Simulation summary

crystal  case  functional  remark  result
clean MgO(100) surface  Si atom (bonded to 3 Cl and Si) of intact adsorbed Si2Cl6, surface concentration Γ = 0.71 nm⁻²  HSE06 ΔSCF on r²SCAN+rVV10 geometries  not checked against measurements; a bond of the surface opens  chemical shift ΔEb of the silicon 2p3/2 binding energy relative to silicon bonded to 3 chlorine atoms and to silicon in Si2Cl6 vapour -2.06 eV
clean RuAl(110) surface  Si atom (in C2H6Si; bonded to 2 C, and to 2 Ru of the surface) of reacted SiMe2Cl2 (split into C2H6Si (on Ru) and 2 × Cl (on Al and Ru)), surface concentration Γ = 1.00 nm⁻²  PBEsol ΔSCF on r²SCAN+rVV10 geometries  not checked against measurements; other products may be lower  core-level Si 2p3/2 binding-energy shift (relative to Si bonded to 2 C and 2 Cl in gaseous SiMe2Cl2, after adding the adsorbate-free surface's work function) -3.87 eV
amorphous Al2O3 with 7.2 OH per nm²  Si atom (in SiH2; bonded to 2 H, and to O and Al of the surface) of reacted SiH2 (turned into H3OSi (with OH from the slab, on Al)), coverage 0.90 per nm²  HSE06 ΔSCF on r²SCAN+rVV10 geometries  not checked against measurements; one small patch, and a learned potential made the glass; the surface is metastable, as it has a lower form; other products may be lower  Si 2p3/2 binding energy shift relative to Si bonded to 2 H in gas-phase SiH2 -2.80 eV
amorphous SiO2 with 4.1 OH groups/nm²  Si atom (in C8H11O2Si; bonded to 2 O and C, and to O of the surface) of the adsorbed product of the step O-H* + SiPh(OMe)3 → O-SiPh(OMe)2* + MeOH, surface concentration Γ = 0.69 nm⁻²  r²SCAN ΔSCF on r²SCAN+rVV10 geometries  not checked against measurements; one small patch, and a learned potential made the glass; the surface is metastable, as it has a lower form; the product may have lower forms  core-level Si 2p3/2 binding-energy shift (relative to Si bonded to 3 O and C in gaseous SiPh(OMe)3) 0.67 eV; initial-state part of the Si 2p3/2 shift (relative to Si bonded to 3 O and C in gaseous SiPh(OMe)3) 1.27 eV; final-state (screening) part of the Si 2p3/2 shift (relative to Si bonded to 3 O and C in gaseous SiPh(OMe)3) -0.60 eV
surface-fluorinated (-111)-oriented monoclinic HfO2 (fluorine areal density 18.3 nm⁻²)  Si atom (bonded to 2 N and 2 C) of intact adsorbed SiMe2(NMe2)2, surface concentration Γ = 0.76 nm⁻²  PBEsol ΔSCF on r²SCAN+rVV10 geometries  not checked against measurements; the surface is metastable, as it has a lower form; a bond of the surface opens  Si 2p3/2 XPS peak shift in binding energy, referenced to the Si site bonded to 2 N and 2 C in SiMe2(NMe2)2 gas 2.89 eV
OH/H-terminated Si0.5Ge0.5(100) (OH on Si and H on Ge of each dimer, alternating sides along the row)  Si atom (in C3H9Si; bonded to 3 C, and to O of the surface) of the adsorbed product of the step O-H* + SiMe3(NMe2) → O-SiMe3* + HNMe2, surface concentration Γ = 0.82 nm⁻²  PBEsol ΔSCF on r²SCAN+rVV10 geometries  not checked against measurements; one random arrangement of the alloy; the product may have lower forms  Si 2p3/2 XPS chemical shift vs. Si bonded to N and 3 C in gas-phase DMATMS -0.41 eV
bare W(110)  Si atom (in SiH; bonded to H, and to 3 W of the surface) of reacted SiH4 (split into SiH3 (on W) and H (on W)), coverage 0.88 per nm²  RPBE ΔSCF on r²SCAN+rVV10 geometries  not checked against measurements; other products may be lower  shift in Si 2p3/2 core ionisation energy (binding energy plus adsorbate-free surface work function) relative to silicon attached to 4 H in SiH4 gas -2.64 eV
bare NiSi(010), in the setting Pnma, whose b is the shortest axis  Si atom (bonded to 3 H, and to 2 Ni and Si of the surface) of intact adsorbed SiH3, coverage 0.89 per nm²  r²SCAN ΔSCF on r²SCAN+rVV10 geometries  not checked against measurements; the thin slab distorts; the surface is metastable, as it has a lower form; at best metastable, as a reacted form is lower  shift in Si 2p3/2 core ionisation energy (binding energy plus adsorbate-free surface work function) relative to silicon attached to 4 H in SiH4 gas -2.24 eV; initial-state component of the Si 2p3/2 XPS chemical shift with respect to Si coordinated by 4 H in gaseous SiH4, after addition of the adsorbate-free substrate's work function 1.42 eV; Si 2p3/2 binding-energy shift due to final-state effects, relative to silicon bonded to 4 hydrogen atoms in gaseous SiH4, after adding the work function of the surface without adsorbates -3.66 eV